Simulation summary

Calculations on the gas-phase silylation IrCl3 + Si2H6 → Ir(SiH3)Cl2 + SiH3Cl with r2SCAN-D4//ωB97X-D3(BJ) (remark: not checked against measurements; strong spin-orbit coupling is left out) yield an activation enthalpy at 298 K (from separated reactants, triplet path) of -58.0 kJ/mol.

With PBE0-D3(BJ)//ωB97X-D3(BJ), we obtain for the gas-phase silylation reaction SnCl₄ + SiHCl₃ → Sn(SiCl₃)Cl₃ + HCl (remark: not checked against measurements) an activation enthalpy at 298 K (from separated reactants, singlet path) of 193.3 kJ/mol.

Calculations on the gas-phase reaction TiCp2Me2 + H2 → TiCp2HMe + CH4 with CCSD(T)//ωB97M-V (remark: not checked against measurements) yield an activation enthalpy at 298 K (one step, from separated reactants) of 86.1 kJ/mol.

Calculations on the gas-phase abstraction Si(CH3)3(N(CH3)2) + CH3 → Si(CH3)3(N(CH2)(CH3)) + CH4 with PW6B95-D3(BJ)//ωB97X-D3(BJ) (remark: the same calculation in ωB97M-V missed its lab check on activation energies) yield an activation enthalpy at 298 K (from separated reactants, doublet path) of 20.8 kJ/mol.

With ωB97M(2)//PBE0-D3(BJ), we obtain for the gas-phase reaction InEt3 + H2S → InEt2(SH) + C2H6 (remark: not checked against measurements; the barrier from the reactants' complex may be much higher) an activation enthalpy at 298 K (one step, from separated reactants) of 31.3 kJ/mol.

Calculations on the gas-phase protolysis Si(CH3)3(N(CH3)2) + HCl → SiCl(CH3)3 + HN(CH3)2 with PBE0-D3(BJ)//ωB97X-D3(BJ) (remark: the same calculation in ωB97M-V missed its lab check on activation energies) yield an activation enthalpy at 298 K (from separated reactants, singlet path) of 5.2 kJ/mol.

Calculations on the gas-phase silylation TaF5 + SiH4 → Ta(SiH3)F4 + HF with PW6B95-D3(BJ)//ωB97X-D3(BJ) (remark: not checked against measurements) yield an activation enthalpy at 298 K (from separated reactants, singlet path) of 177.4 kJ/mol.

With CCSD(T)//PBE0-D3(BJ), we obtain for the gas-phase reaction Ta(OMe)5 + H2 → TaH(OMe)4 + MeOH (remark: not checked against measurements; the saddle lies below the separated products) an activation enthalpy at 298 K (one step, from separated reactants) of 112.5 kJ/mol.

With r2SCAN-D4//ωB97X-D3(BJ), we obtain for the gas-phase protolysis Ir(acac)(cod) + N2H4 → Ir(NH2NH)(cod) + Hacac (Hacac: acetylacetone (enol), acac: acetylacetonate, cod: 1,5-cyclooctadiene) (remark: the same calculation in ωB97M-V missed its lab check on activation energies; the saddle lies below the separated products) an activation enthalpy at 298 K (from separated reactants, singlet path) of 58.6 kJ/mol.

Calculations on the gas-phase reaction Zr(NEtMe)(OMe)3 → ZrH(OMe)3 + MeN=CHMe with CCSD(T)//PBE0-D3(BJ) (remark: not checked against measurements; the saddle lies below the separated products) yield an activation enthalpy at 298 K (one step) of 159.7 kJ/mol.

With ωB97M-V//ωB97X-D3(BJ), we obtain for the homogeneous gas reaction in which RuF₅ and SiH₂Cl₂ swap ligands to yield RuHF₄ and SiHCl₂F (remark: not checked against measurements) an activation enthalpy at 298 K (from separated reactants, quartet path) of -50.7 kJ/mol.

With r2SCAN-D4//PBE0-D3(BJ), we obtain for the gas-phase reaction GeH3(NiPr2) → GeH4 + iPrN=CMe2 (remark: not checked against measurements) an activation enthalpy at 298 K (one step) of 277.9 kJ/mol.

Calculations on the gas-phase reaction Cu(iPr-amd) → CuH + CH3CH(CH3)NC(CH3)NC(CH3)CH3 (iPr-amd: N,N'-diisopropylacetamidinate) with ωB97M(2)//PBE0-D3(BJ) (remark: the same calculation in ωB97M-V missed its lab check on main-group barriers; the saddle lies below the separated products) yield an activation enthalpy at 298 K (one step) of 55.1 kJ/mol.

With PW6B95-D3(BJ)//ωB97X-D3(BJ), we obtain for the gas-phase ligand exchange Si(CH3)3(N(CH3)2) + SiH2Cl2 → SiCl(CH3)2(N(CH3)2) + SiH2ClCH3 (remark: not checked against measurements) an activation enthalpy at 298 K (from separated reactants, singlet path) of 168.4 kJ/mol.

With PBE0-D3(BJ)//ωB97X-D3(BJ), we obtain for the gas-phase protolysis CoCp2 + CH3OH → Co(CH3O)Cp + CpH (remark: the same calculation in ωB97M-V missed its lab check on activation energies) an activation enthalpy at 298 K (from separated reactants, doublet path) of 89.4 kJ/mol.

With CCSD(T)//PBE0-D3(BJ), we obtain for the gas-phase reaction SiCl3CH2CHCH2 → CH2CHCH2Cl + SiCl2 (remark: the same calculation in ωB97M-V missed its lab check on main-group barriers) an activation enthalpy at 298 K (one step) of 340.9 kJ/mol.

Calculations on the gas-phase reaction GaH2(NiPr2) → GaH + HNiPr2 with ωB97M(2)//PBE0-D3(BJ) (remark: not checked against measurements) yield an activation enthalpy at 298 K (one step) of 245.5 kJ/mol.

Calculations on the gas-phase reaction RuF3 + NH3 → RuF2(NH2) + HF with ωB97M(2)//PBE0-D3(BJ) (remark: not checked against measurements; the saddle lies below the separated products; the reactants first form a complex; the products need a change of spin; the barrier from the reactants' complex may be much higher) yield an activation enthalpy at 298 K (one step, from separated reactants) of -43.6 kJ/mol.

Calculations on the gas-phase reaction Bi(NMe2)3 + HF → BiF(NMe2)2 + HNMe2 with CCSD(T)//PBE0-D3(BJ) (remark: not checked against measurements; the saddle lies below the separated products; the reactants first form a complex; the barrier from the reactants' complex may be much higher) yield an activation enthalpy at 298 K (one step, from separated reactants) of -57.1 kJ/mol.

Calculations on the gas-phase reaction Nb(NtBu)(NEt2)3 + HF → Nb(NtBu)F(NEt2)2 + HNEt2 with PBE0-D3(BJ) (remark: not checked against measurements; the reactants first form a complex; the barrier from the reactants' complex may be much higher) yield an activation enthalpy at 298 K (one step, from separated reactants) of -40.1 kJ/mol and an activation entropy at 298 K and 1 bar (one step, from separated reactants) of -157 J/(mol K).

Calculations on the gas-phase reaction SiH3(NHiPr) → SiH4 + HN=CMe2 with CCSD(T)//PBE0-D3(BJ) (remark: not checked against measurements) yield an activation enthalpy at 298 K (one step) of 308.6 kJ/mol.

Calculations on the gas-phase reaction Ti(NEt2)(OMe)3 → Ti(NHEt)(OMe)3 + C2H4 with ωB97M-V//PBE0-D3(BJ) (remark: not checked against measurements) yield an activation enthalpy at 298 K (one step) of 277.7 kJ/mol, a Gibbs energy of activation at 298 K and 1 bar (one step) of 279 kJ/mol, a Gibbs energy of activation at 500 K and 1 bar (one step) of 280 kJ/mol and a Gibbs energy of activation at 700 K and 1 bar (one step) of 280 kJ/mol.

Calculations on the gas-phase reaction MoOCl4 + cyclo[OSiH2OSiH2] → MoO(OSiH2OSiH2Cl)Cl3 (second reactant: a molecular model of a siloxane ring of two Si; surface modeled: silica) with PW6B95-D3(BJ)//ωB97X-D3(BJ) (remark: not checked against measurements) yield an activation enthalpy at 298 K (from separated reactants, singlet path) of -30.0 kJ/mol.

Calculations on the gas-phase reaction InEt2(hmds) → InHEt(hmds) + C2H4 (hmds: bis(trimethylsilyl)amido) with r2SCAN-D4//PBE0-D3(BJ) (remark: not checked against measurements) yield an activation enthalpy at 298 K (one step) of 163.6 kJ/mol.